the reaction SiH3F* → SiH3* + F* on Si-terminated IrSi(011) (axes b < a < c) by rev-vdW-DF2 (remark: it probably has a faster way to split) -> transition-state F–Si bond length for the bond being broken 1.84 angstrom, imaginary frequency of the transition state (magnitude, rigid slab) 256 cm^-1, Bader charge on the adsorbate in the transition state (net) -0.26 e, ΔZPE‡ (forward) -0.02 eV
the reaction SiClF* → SiCl* + F* on Si-terminated C54-TiSi2(111) precovered with 17.6 Si per nm², 1.36 nm² cell by rev-vdW-DF2 (remark: the layer has a lower arrangement that the search missed; the surface itself rearranges; the layer rearranges into a lower form than its reference; the search may have missed a lower arrangement of the layer) -> transition-state F–Si bond length for the bond being broken 2.21 angstrom, imaginary frequency of the transition state (magnitude, rigid slab) 111 cm^-1, Bader charge on the adsorbate in the transition state (net) -0.76 e, ΔZPE‡ (forward) -0.04 eV